At the AMSET in r2SCAN with spin-orbit coupling level, trigonal Mg₂P₂Se₆ in P3̄1m (temperature: 300, carriers: holes, doping: 19) shows an AMSET-calculated hole mobility μ_h at room temperature of 40 cm²/(V s), a thermoelectric power from AMSET for 10¹⁹ holes/cm³ at room temperature of 334 μV/K and a peak thermoelectric power factor (PF) for holes calculated with AMSET at room temperature of 12.2 μW/(cm K²). According to AMSET (r2SCAN's bands fitted to HSE06's, with spin-orbit coupling), orthorhombic KY₂CuS₄ in Cmcm (temperature: 300, bands: hse06, carriers: holes, doping: 19) has an AMSET-calculated hole mobility μ_h at room temperature of 17 cm²/(V s), an AMSET-calculated p-type mobility at room temperature along the axis with the second-highest mobility of 10 cm²/(V s), a fraction of hole scattering due to polar phonons in the pure crystal at room temperature of 99 %, an intrinsic hole–polar-phonon scattering rate at room temperature of 122.1 per ps, a hole mobility at p = 10¹⁹ cm⁻³ and 300 K (AMSET) of 23 cm²/(V s) and an AMSET electrical conductivity at room temperature for a hole concentration of 10¹⁹ cm⁻³ of 36 S/cm. At the AMSET in r2SCAN with spin-orbit coupling level, trigonal CaIn₃P₃ in P3m1 (temperature: 300, carriers: holes, doping: 19) shows an AMSET-calculated hole mobility μ_h at room temperature of 295 cm²/(V s) and a thermoelectric power from AMSET for 10¹⁹ holes/cm³ at room temperature of 187 μV/K. At the AMSET (r2SCAN's bands fitted to HSE06's, with spin-orbit coupling) level, rhombohedral Li₂Mg₂Se₃ in R3̄m (temperature: 300, bands: hse06, carriers: holes, doping: 19) shows an AMSET-calculated hole mobility μ_h at room temperature of 18 cm²/(V s), an AMSET-calculated p-type mobility at room temperature along the axis with the second-highest mobility of 8 cm²/(V s), a fraction of hole scattering due to polar phonons in the pure crystal at room temperature of 98 %, an intrinsic hole–polar-phonon scattering rate at room temperature of 129.9 per ps, a hole mobility at p = 10¹⁹ cm⁻³ and 300 K (AMSET) of 23 cm²/(V s) and an AMSET electrical conductivity at room temperature for a hole concentration of 10¹⁹ cm⁻³ of 37 S/cm. According to AMSET in r2SCAN, trigonal CaBe₂P₂ in P3̄m1 (temperature: 300, carriers: holes, doping: 19) has an AMSET-calculated hole mobility μ_h at room temperature of 207 cm²/(V s) and a thermoelectric power from AMSET for 10¹⁹ holes/cm³ at room temperature of 236 μV/K. At the AMSET (r2SCAN's bands fitted to HSE06's, with spin-orbit coupling) level, monoclinic TeO₂ in P2₁/c (temperature: 300, bands: hse06, carriers: holes, doping: 19) shows an AMSET-calculated hole mobility μ_h at room temperature of 13 cm²/(V s), an AMSET-calculated p-type mobility at room temperature along the axis with the second-highest mobility of 14 cm²/(V s), a fraction of hole scattering due to polar phonons in the pure crystal at room temperature of 96 %, an intrinsic hole–polar-phonon scattering rate at room temperature of 115.2 per ps, a hole mobility at p = 10¹⁹ cm⁻³ and 300 K (AMSET) of 15 cm²/(V s) and an AMSET electrical conductivity at room temperature for a hole concentration of 10¹⁹ cm⁻³ of 24 S/cm. At the AMSET without the carriers' screening of phonons (r2SCAN's bands fitted to HSE06's, with spin-orbit coupling) level, trigonal LiRhSeS in P3m1 (temperature: 300, bands: hse06, carriers: holes, doping: 19) shows an AMSET-calculated hole mobility μ_h at room temperature of 46 cm²/(V s), an AMSET-calculated p-type mobility at room temperature along the axis with the second-highest mobility of 53 cm²/(V s), a fraction of hole scattering due to polar phonons in the pure crystal at room temperature of 82 %, an intrinsic hole–polar-phonon scattering rate at room temperature of 30.1 per ps, a hole mobility at p = 10¹⁹ cm⁻³ and 300 K (AMSET) of 28 cm²/(V s) and an AMSET electrical conductivity at room temperature for a hole concentration of 10¹⁹ cm⁻³ of 44 S/cm.